α-cristobalite SiO2 (101) with a trimethylsiloxy grafting density of 2.4 nm⁻² and a surface OH density of 2.4 nm⁻², C atom (in a molecule with no bond to the surface; bonded to N and 3 C; one of 2 alike) of intact adsorbed W(NtBu)2(NMe2)2, adsorbate coverage of 0.61 per nm²
functional: PBEsol ΔSCF on r2SCAN+rVV10 geometries
remark: not checked against measurements; one of several forms of this termination
core-level C 1s binding-energy shift (relative to C bonded to N and 3 C in gaseous W(NtBu)2(NMe2)2): -0.61 eV

monoclinic HfO2(-111) hydroxylated to 2.3 bridged and 2.3 terminal OH groups/nm², C atom (in C8H10O2Ru; bonded to 2 H, C and Ru; one of 2 alike) of the adsorbed product of the step Ru(dmbd)(CO)3 → Ru(dmbd)(CO)2* + CO (dmbd = 2,3-dimethylbutadiene), adsorbate coverage of 0.76 per nm²
functional: r2SCAN ΔSCF on r2SCAN+rVV10 geometries
remark: not checked against measurements; the product may have lower forms
core-level C 1s binding-energy shift (relative to C bonded to 2 H, C and Ru in gaseous Ru(dmbd)(CO)3): -1.20 eV
initial-state part of the C 1s shift (relative to C bonded to 2 H, C and Ru in gaseous Ru(dmbd)(CO)3): -0.16 eV
final-state (screening) part of the C 1s shift (relative to C bonded to 2 H, C and Ru in gaseous Ru(dmbd)(CO)3): -1.04 eV

hydroxylated α-Al2O3(0001) (15.3 bridging OH/nm²), C atom (in a molecule with no bond to the surface; bonded to O and 2 C; one of 2 alike) of intact adsorbed 2,2,6,6-tetramethyl-3,5-heptanedione (enol), adsorbate coverage of 0.73 per nm²
functional: HSE06 ΔSCF on r2SCAN+rVV10 geometries
remark: not checked against measurements; less sure, as electrons probably drifted into a level that the hole pulls down
core-level C 1s binding-energy shift (relative to C bonded to O and 2 C in gaseous Hthd, a mean over 2 such atoms): -0.30 eV